{"formula": "Rb2TaSbO6", "sg": "C2/m, #12", "xc": "GGA-PBEsol", "formation enthalpy [eV per atom]": -2.14}
{"formula": "GeIrTe", "sg": "P21/c, #14", "xc": "GGA-PBE", "formation enthalpy [eV per atom]": -0.40}
{"formula": "LiPO2F2", "sg": "Cc, #9", "xc": "PBE0", "formation enthalpy [eV per atom]": -2.63}
{"formula": "Gd6MnSn2", "sg": "P-62m, #189", "xc": "GGA-PBE", "formation enthalpy [eV per atom]": -0.42}
{"formula": "LiAuSe", "sg": "Cmme, #67", "xc": "r2SCAN+rVV10", "formation enthalpy [eV per atom]": -0.68}
{"formula": "CeCuP", "sg": "P63/mmc", "xc": "r²SCAN", "formation enthalpy [eV per atom]": -1.08}
{"formula": "LiCrCl2F", "sg": "C2/c, #15", "xc": "r2SCAN+U", "formation enthalpy [eV per atom]": -1.98}
{"formula": "CeAgPO", "sg": "R-3m", "xc": "r2SCAN+rVV10", "formation enthalpy [eV per atom]": -1.84}
{"formula": "MnIr(CN)3", "sg": "Cmcm, #63", "xc": "r²SCAN", "formation enthalpy [eV per atom]": 0.05}
{"formula": "EuGd2O4", "sg": "Cmcm, #63", "xc": "GGA-PBE", "formation enthalpy [eV per atom]": -3.22}
{"formula": "half-Heusler TiPtSb", "xc": "r²SCAN", "formation enthalpy [eV per atom]": -0.74}
{"formula": "KReN2", "sg": "R-3m, #166", "xc": "r2SCAN+rVV10", "formation enthalpy [eV per atom]": -0.37}
{"formula": "Ni8Fe3S12", "sg": "P-31m", "xc": "r²SCAN", "formation enthalpy [eV per atom]": -0.46}
{"formula": "KThCl3F2", "sg": "Pnma, #62", "xc": "r2SCAN+rVV10", "formation enthalpy [eV per atom]": -3.14}
{"formula": "RhBi2", "sg": "Pa-3, #205", "xc": "r²SCAN", "formation enthalpy [eV per atom]": -0.11}
{"formula": "LiWO2", "sg": "F-43m, #216", "xc": "r²SCAN", "formation enthalpy [eV per atom]": -1.89}